At the r2SCAN level, Fe$_{3}$Co$_{5}$ intermetallic (P4/mmm) shows an electrons per atom (filled shells, Fe 3d) of 6.7, a band centre from the Fermi level (filled shells, Fe 3d) of -3.43 eV, an electrons per atom (filled shells, Co 3d) of 7.7 and a band centre from the Fermi level (filled shells, Co 3d) of -3.10 eV. According to r2SCAN, Ti$_{2}$Zn$_{3}$Ga$_{3}$ intermetallic (Pmmm) has an electrons per atom (filled shells, Ti 3d) of 3.3, a band centre from the Fermi level (filled shells, Ti 3d) of -1.74 eV, an electrons per atom (filled shells, Zn 3d) of 9.9, a band centre from the Fermi level (filled shells, Zn 3d) of -7.68 eV, an electrons per atom (filled shells, Ga 4s) of 1.2 and a band centre from the Fermi level (filled shells, Ga 4s) of -6.99 eV.